{"compound": "CO2", "space_group": "I-42d", "method": "DFT-r2SCAN", "formation enthalpy [eV/atom]": -0.95}